DFT results

formula; space group; system; method; remark; on-site force constant of As along the softest direction [eV/Å²]; intermediate principal on-site spring constant k_mid of arsenic [eV/Å²]; on-site force constant of As along the stiffest direction [eV/Å²]
ZnInGaO4; R3m; As on Zn's site, ordered model, charge +3; DFT-PBEsol; its small supercell probably lowers the symmetry; 32.6; 43.2; 43.3